1. V-Au compound V8Au in I4/mmm, (101) surface plane, thickness t = 5.8 Å: hybrid DFT (HSE06) (remark: doubtful: it includes the strain energy of another functional's geometry) surface energy γ 2.6 J m⁻²
2. ordered InAs0.2Sb0.8(100) slab in I-4, thickness t = 20.3 Å: r2SCAN+D4 surface energy γ 0.7 J m⁻²
3. Ta-W-Mo compound TaW5Mo6 in Immm, (001) surface plane, thickness t = 20.1 Å: DFT-PBEsol surface energy γ 3.4 J m⁻²
4. CsRbO (cesium rubidium oxide) in R3m, (11-20) surface plane, thickness t = 8.2 Å: DFT-PBEsol surface energy γ 0.2 J m⁻²